DFT results

According to r2SCAN ΔSCF on r2SCAN+rVV10 geometries, a C atom (bonded to 3 H and Al; one of 2 alike) of intact adsorbed AlMe2Cl on α-quartz SiO2(0001) with a geminal silanol density of 9.7 nm⁻² (θ = 0.70 nm⁻²) (remark: its lab check passed, but had no case like this) has an EB(C 1s) (adsorbate-free surface E_vac = 0, calibrated to one experimental line) of 288.53 eV.
According to HSE06 ΔSCF on r2SCAN+rVV10 geometries, a C atom (bonded to H, O and 2 C; one of 4 alike) of gaseous tetraisopropoxohafnium (Hf(OiPr)4) (isolated molecule) (remark: its lab check passed, but lacked some of these elements) has a C 1s ionization potential (IP, relative to vacuum, aligned to one experimental line) of 291.84 eV and a C 1s core-level shift with respect to C bound to 4 H atoms in gaseous CH4 of 1.00 eV.